[r²SCAN+rVV10] tetragonal MgCdZn2Te4 in I-4, No. 82: total magnetic moment per atom = 0.00 μ_B/atom
[optB86b-vdW] trigonal Al2CS in P-3m1, No. 164: total magnetic moment per atom = 0.00 μ_B/atom
[hybrid DFT (HSE06)] Cu2ZnGeTeS3 in Cm: total magnetic moment per atom = 0.00 μ_B/atom
[DFT (r2SCAN)] orthorhombic SrAg4Ge2 in Cmmm, No. 65: total magnetic moment per atom = 0.00 μ_B/atom
[DFT (r2SCAN)] NbVO5 in Cc: total magnetic moment per atom = 0.00 μ_B/atom
[DFT (r2SCAN)] orthorhombic Ag2CrO4: total magnetic moment per atom = 0.00 μ_B/atom
[r²SCAN+U+rVV10] monoclinic CaVSi2O6 in C2/c, No. 15: total magnetic moment per atom = 0.00 μ_B/atom
[DFT (r2SCAN)] triclinic SrTa4O10 in P1, No. 1: total magnetic moment per atom = 0.00 μ_B/atom